Computed values

Calculations on KNaCeSe₃ (P2₁/m) with r²SCAN+rVV10 shifted to the HSE06 gap yield a long-wavelength refractive index of 2.45, an ε∞ of 5.99, an index of refraction at 589 nm of 3.22, a Δn (long-wavelength limit) of 0.266, a double refraction for 589 nm light of 0.826 and an absorption threshold for vertical transitions at α = 1 μm⁻¹ of 2.01 eV.
With r²SCAN+rVV10, we obtain for Al₂Te₂IBr (Cm) a V/N of 35.6 Å^3/atom.
With DFT-r2SCAN, we obtain for Cu₂PSe₃ (Imm2) a real dielectric function ε1(633 nm) of 9.2 and an imaginary part of the dielectric function at 633 nm of 6.9.
With r²SCAN shifted to the HSE06 gap, we obtain for Na₂LiP₃O₉·4H₂O (P1̄) an absorption threshold for vertical transitions at α = 1 μm⁻¹ of 7.82 eV, a computed excess of the optical onset over the energy gap of 0.71 eV, an absorption threshold for vertical transitions at α = 10 μm⁻¹ of 9.04 eV, a direct absorption coefficient at 589 nm of 0.00 per μm and a maximum theoretical PV efficiency for a 0.5-micrometer-thick absorber (direct absorption only) of 0.0 %.